DFT results

Task: estimate the TPSS result for Ba1 Ga2 In1 Zn1 (I-4m2) (lattice fixed to that of BaZnGa2Al).
Answer: electronic density of states near the Fermi level (within about 0.2 eV) 0.279 states/eV per atom

Q: What does DFT-LDA give for Co1 Cu1 Ni1 (P3m1) (under 8 GPa)?
A: The electronic density of states near the Fermi level (within about 0.2 eV) is 0.994 states/eV per atom, the average v_F is 3.111 10⁵ m/s, the spin polarization P close to the Fermi level is -61.46 %, the maximum local spin moment is 1.426 Bohr magnetons, the magneto-crystalline anisotropy energy per atom (positive values indicate an easy axis) is 0.044 meV atom⁻¹ and the MAE per unit volume (positive for easy-axis anisotropy) is 0.711 MJ/m³.

Q: What does GGA-PBEsol give for Al1 Hf2 N1 (R3m) (lattice fixed to that of Hf2InN)?
A: The electronic density of states near the Fermi level (within about 0.2 eV) is 0.377 states/eV per atom and the average v_F is 4.764 10⁵ m/s.

Q: What does r²SCAN+rVV10 give for Ru3RhNiAl5 (P4mm) (remark: doubtful)?
A: The electronic density of states near the Fermi level (within about 0.2 eV) is 0.459 states/eV per atom.